* tetragonal ScNbFe2 in P4/mmm: r2SCAN + SOC magnetic anisotropy constant 0.41 MJ/m³, magnetic anisotropy energy 0.075 meV per magnetic atom
* tetragonal Ir2FeGa in I4/mmm: r2SCAN + SOC magnetic anisotropy constant 8.64 MJ/m³, magnetic anisotropy energy 3.0 meV per magnetic atom, magnetic anisotropy field 22 T, magnetic hardness parameter 3.37, bound on the energy product 191 kJ/m³
* KAuHfTe3 in P21/m, 197Au Mössbauer spectrum: r2SCAN+rVV10 quadrupole splitting (Au) 0.55 mm/s, field gradient Vzz (Au) 4.88 ×10²¹ V/m², field gradient's asymmetry (Au) 0.65
* tetragonal TaMnNi2 in P4/mmm: r2SCAN + SOC orbital moments (spins along c, Mn) 0.012 μB, orbital moments (spins along a, Mn) -0.004 μB